Task: estimate the r²SCAN result for CaB4O7 (calcium tetraborate) (No. 63) (ε_biax = +1.2% in the (001) plane).
Answer: longest B–neighbour distance in the first coordination sphere 1.668 Å and (001) out-of-plane strain -0.713 %